Al2O3 (Pna21, No. 33), -2.4% (010) biaxial strain / r2SCAN / effective mass of electrons: 0.40 m_0
VBaN2O8 (C2/m, No. 12) / PBE+U / formation energy from the elements: -1.40 eV/atom
rock salt HfN / PBEsol / length of lattice vector a: 4.497 Å / D_calc: 14.06 g/cm^3 / mean nearest-neighbour distance: 2.248 Å / shortest Hf–neighbor distance in the first coordination shell: 2.248 Å / largest Hf–ligand distance in the first coordination shell: 2.248 Å; vs expt.: a = 4.518 Å (fcc), density 13.84 g/cm³ (cubic, theoretical)
AlGaInAs3 (P3m1, No. 156) / AM05 / calculated bandgap energy: 0.26 eV
ZnMgO2 (I-42d, No. 122), -0.5% (100) biaxial strain / PBEsol / lattice parameter c: 9.146 Å / D_calc: 4.272 g/cm^3 / mean nearest-neighbour distance: 1.970 Å / shortest Zn–neighbor distance in the first coordination shell: 1.979 Å / largest Zn–ligand distance in the first coordination shell: 1.980 Å / lattice strain perpendicular to the (100) planes: 0.767 %
ZrHf2N4 (R3m) / r2SCAN / orientationally averaged electronic relative permittivity εr,∞: 8.345 / polarization-averaged long-wavelength refractive index: 2.889
TiZrLaKO6 (F-43m, No. 216) / PBEsol / calculated bandgap energy: 2.28 eV
Zr2Hf3O10 (R-3m, No. 166), +4.5% (10-10) biaxial strain / PET-OMat-S (machine-learned potential) / V/N: 11.5 Å^3/atom